α-GeSe (Pnma), Cd on Ge's site
functional: HSE06 hybrid DFT
minimum Cd–Se interatomic distance in charge state 0: 2.67 Å
displacement of Cd from the lattice site in charge state 0: 0.45 Å
minimum Cd–Se interatomic distance in charge state -1: 2.75 Å
displacement of Cd from the lattice site in charge state -1: 0.43 Å
minimum Cd–Se interatomic distance in charge state -2: 2.79 Å
displacement of Cd from the lattice site in charge state -2: 0.49 Å